formula, symmetry, system, functional, result, expt.
Ga₂AlB₂N₅, #160, at 6 GPa, GGA-PBEsol, theoretical lowest direct bandgap 3.405 eV, -
ordered Sr₀.₇₅Ca₀.₂₅O₃, #5, -, GGA-PBEsol, theoretical lowest direct bandgap 2.292 eV, -
PdS₂I₆, #2, -, HSE, theoretical lowest direct bandgap 1.633 eV, -
stannite Cu2HgGeS4, I-42m, "+2% biaxial strain in the (100) plane, other dimensions held", HSE12+SOC, theoretical lowest direct bandgap 1.501 eV; strain-induced change in total energy 7.394 meV per atom; avg. in-plane stress (+ = tension) 2.814 GPa, "unstrained Cu2HgGeS4 (high-temperature orthorhombic, Pmn21): band gap 1.6 eV"